Calculated properties

Q: What does r2SCAN+rVV10 give for P-3m1 Ni2In3(0001) on Pm-3m Sr3SnO(100), fit 2?
A: The work of separation is 1.58 J/m², the shortest distance across is 2.75 Å and the contact potential is 1.31 eV.

Task: estimate the r2SCAN+rVV10 result for ZrW2(100)/TiSi(110).
Answer: work of separation 4.17 J/m², shortest distance across 2.44 Å and contact potential -0.210 eV

Q: What does r2SCAN+rVV10 give for CuAl(001)/tetragonal BaTiO3(100) (remark: this method failed a lab check: work of separation)?
A: The work of separation is 2.32 J/m².

Task: estimate the r2SCAN+rVV10 result for Sn(110)/LaRh(010).
Answer: work of separation 1.97 J/m², shortest distance across 2.67 Å and contact potential 1.66 eV

Task: estimate the r2SCAN+rVV10 result for Fm-3m Al(100) on I-42m Cu2HgGeS4(001) (remark: this method failed a lab check: work of separation).
Answer: work of separation 1.02 J/m²

Task: estimate the r2SCAN+rVV10 result for Fm-3m NaCl(100) on P63/mmc Al5C3N(0001).
Answer: work of separation 0.309 J/m², shortest distance across 2.85 Å and interface dipole -0.390 eV

Task: estimate the r2SCAN+rVV10 result for LaNi2(110)/Cu2ZnGeS4(110), lattice match 2 (remark: this method failed a lab check: work of separation).
Answer: work of separation 2.65 J/m²

Q: What does r2SCAN+rVV10 give for Mo5Si3(110)/ZrH2(101), lattice match 4?
A: The work of separation is 2.98 J/m², the shortest distance across is 1.90 Å and the contact potential is 0.772 eV.

Q: What does r2SCAN+rVV10 give for hexagonal Co(0001)/Ag(111)?
A: The work of separation is 2.69 J/m², the shortest distance across is 2.52 Å and the contact potential is 0.490 eV.

Task: estimate the r2SCAN+rVV10 result for Ge2Sb2Te5(0001)/MgAl2Se4(0001).
Answer: work of separation 0.201 J/m², shortest distance across 3.75 Å and interface dipole 0.143 eV

Q: What does r2SCAN+rVV10 give for Ag(001) on N-ended TaN(0001) (tungsten carbide structure)?
A: The work of separation is 1.88 J/m², the work of adhesion (at most twice the metal's surface energy) is 1.88 J/m², the contact angle is 63.0 degrees and the spacing is 2.00 Å.

Task: estimate the r2SCAN+rVV10 result for CrO2(101)/Ga2Te5(121) (remark: this method failed a lab check: work of separation).
Answer: work of separation 0.735 J/m²

Task: estimate the r2SCAN+rVV10 result for NdScO3(100)/CuGaSe2(110).
Answer: work of separation 1.14 J/m², shortest distance across 1.89 Å and interface dipole -1.27 eV

Task: estimate the r2SCAN+rVV10 result for NaHoS2(0001)/GaAs(111)B, lattice match 2.
Answer: work of separation 0.801 J/m², shortest distance across 2.29 Å and interface dipole -2.69 eV

Task: estimate the r2SCAN+rVV10 result for P63mc CdSe(11-20) on P4/mbm RbAlF4(001).
Answer: work of separation 0.153 J/m², shortest distance across 3.48 Å and interface dipole 0.700 eV

Q: What does r2SCAN+rVV10 give for SrCuAs(10-10)/NaCl(100)?
A: The work of separation is 0.319 J/m², the shortest distance across is 2.45 Å and the interface dipole is 0.880 eV.